First-principles data

* In3GaAlP5 in Imm2: r²SCAN lattice parameter along the a axis 4.041 angstrom, lattice parameter b 4.041 angstrom, c-axis lattice parameter 28.71 angstrom
* monoclinic Ga<sub>2</sub>Al<sub>2</sub>GeO<sub>8</sub> in C2/m, #12, (001) face, 15.2 Å thin film: GGA-PBEsol calculated E<sub>g</sub> 1.5 eV